At the PBEsol ΔSCF on r2SCAN+rVV10 geometries level, a C atom (in CH3; bonded to 3 H, and to 3 Co of the surface) of the adsorbed product of the step AlMe3 → AlMe2* + Me* on bare Co(0001) slab (coverage 1.19 × 10¹⁴ cm⁻²) (remark: not checked against measurements; the product may have lower forms) shows a C 1s CLS (reference: C bonded to 3 H and Al in TMAl gas, WF of the adsorbate-free surface added) of -0.53 eV.

According to RPBE ΔSCF on r2SCAN+rVV10 geometries, a C atom (in C6H5CoO; bonded to O and Co, and to 3 Ti of the surface) of the adsorbed product of the step CoCp(CO)2 → Co(C5H5)(CO)* + CO* on bare Ti(0001) slab (coverage 0.84 × 10¹⁴ cm⁻²) (remark: not checked against measurements; the product may have lower forms) has a C 1s binding energy shift vs. C bound to O and Co in gaseous CpCo(CO)2 (adsorbate-free surface's work function added) of -4.20 eV.

According to r2SCAN ΔSCF on r2SCAN+rVV10 geometries, a C atom (bonded to O and Cr, and to O of the surface) of intact adsorbed Cr(CO)6 on hydroxylated monoclinic HfO2(-111), with 2.3 terminal OH and 2.3 bridging OH per nm² (coverage 0.76 per nm²) (remark: not checked against measurements; a bond of the surface opens; less sure, as electrons probably drifted into a level that the hole pulls down) has a binding-energy shift ΔEb of the C 1s photoemission peak, taking C attached to both O and Cr in gas-phase Cr(CO)₆ as zero of -1.22 eV and a final-state (screening) part of the C 1s shift relative to C bonded to O and Cr in gaseous Cr(CO)₆ of -1.45 eV.

According to HSE06 ΔSCF on r2SCAN+rVV10 geometries, a C atom (in C6H14AlO2; bonded to 3 H and C; one of 4 alike) of the adsorbed product of the step O-H* + Al(OiPr)3 → O-Al(OiPr)2* + iPrOH on hydroxylated α-Al₂O₃(0001) termination with 15.3 μ-OH/nm² (coverage 0.73 × 10¹⁴ cm⁻²) (remark: not checked against measurements; the product may have lower forms) has a core-level C 1s binding-energy shift (relative to C bonded to 3 H and C in gaseous Al(OiPr)3) of -1.49 eV.

At the PBEsol ΔSCF on r2SCAN+rVV10 geometries level, a C atom (bonded to 3 H and N; C-N 1.46 Å; one of 2 alike) of intact adsorbed Hf(NEtMe)4 on amorphous InGaZnO4 with 6.9 OH per nm² (coverage 0.43 per nm²) (remark: not checked against measurements; one small patch, and a learned potential made the glass; the surface is metastable, as it has a lower form; at best metastable, as a reacted form is lower) shows a core-level C 1s binding-energy shift relative to C bonded to 3 H and N in gaseous Hf(NEtMe)4, a mean over 4 such atoms of -1.01 eV.

At the PBEsol ΔSCF on r2SCAN+rVV10 geometries level, a C atom (in a molecule with no bond to the surface; bonded to 3 H and N; one of 10 alike) of intact adsorbed Ta(NMe2)5 on β-Si₃N₄(0001) surface with 6.0 NH₂ and 6.0 NH groups per nm² (coverage 0.67 × 10¹⁴ cm⁻²) (remark: not checked against measurements) shows a carbon 1s core-level binding-energy shift relative to C bonded to 3 H and N in gaseous Ta[N(CH3)2]5 of -0.75 eV.

According to PBEsol ΔSCF on r2SCAN+rVV10 geometries, a C atom (bonded to 3 H and N; one of 6 alike) of intact adsorbed P(NMe2)3 on bare Cu(111) slab (coverage 1.14 × 10¹⁴ cm⁻²) (remark: not checked against measurements; the hole is probably overscreened in this small cell) has a core-level C 1s binding-energy shift (relative to C bonded to 3 H and N in gaseous P(NMe2)3, after adding the adsorbate-free surface's work function) of -0.49 eV.

According to PBEsol ΔSCF on r2SCAN+rVV10 geometries, a C atom (in C3NiO3; bonded to O and Ni) of the adsorbed product of the step Ni(CO)4 → Ni(CO)3* + CO* on bare Rh(111) slab (coverage 1.01 × 10¹⁴ cm⁻²) (remark: not checked against measurements; the product may have lower forms) has a C 1s CLS with the bare substrate's work function added, vs. gaseous Ni(CO)₄ (C site bonded to O and Ni) of -2.81 eV.